Computed values

compound & symmetry & functional & remark & total magnetic moment per atom [μ_B/atom] \\
\hline
Cd2 Mg1 S3 & No. 44 & r²SCAN+rVV10 & - & 0.00 \\
Ca4 N4 Zr1 & No. 2 & r²SCAN & - & 0.00 \\
Mg3TeSe2 & Immm & r²SCAN+rVV10 & - & 0.00 \\
PaCF & C2/m & rev-vdW-DF2 & the magnetic order is undecided & 0.05 \\
natroxalate (sodium oxalate) & - & r²SCAN+rVV10 & - & 0.00 \\
Ba1 O3 Zn2 & No. 71 & HSE & - & 0.00 \\
Te7 Y5 & No. 12 & r²SCAN+rVV10 & - & 0.00 \\
K2Cr4O13 & Pc & r²SCAN & - & 0.00 \\
Mg3 Ni1 O4 & No. 139 & r²SCAN+U & - & 0.00 \\
As4 Be1 Si2 Zn1 & No. 82 & r²SCAN & - & 0.00 \\
In1 P3 Sr3 & No. 62 & r²SCAN+rVV10 & - & 0.00 \\
chalcopyrite zinc germanium arsenide & - & r²SCAN+rVV10 & - & 0.00 \\
O3 Ti1 Tl2 & No. 62 & r²SCAN+U & - & 0.00 \\
KNbWO6 & Ima2 & r²SCAN+rVV10 & - & 0.00 \\
Ge3 Nb1 Ti4 & No. 140 & r²SCAN & - & 0.00 \\
Ag1 Ga1 Se3 Zn1 & No. 20 & r²SCAN & - & 0.00 \\
HgCd2O3 & R-3m & HSE & - & 0.00 \\
Al8 Co1 Zr2 & No. 123 & r²SCAN & - & 0.00 \\
Al4 Pr1 Ru1 & No. 51 & r²SCAN & 4f moments left out & 0.00 \\
Al1 Ga2 N3 & No. 36 & rev-vdW-DF2 & - & 0.00 \\
Ag1 Ga1 S1 Se1 & No. 24 & HSE & - & 0.00 \\
Sn5Te4S & R3m & HSE06+D3 & - & 0.00 \\
Cr7 Mo1 & No. 166 & r²SCAN & - & 0.00 \\
Ba5 Bi5 In4 & No. 104 & r²SCAN+rVV10 & - & 0.00 \\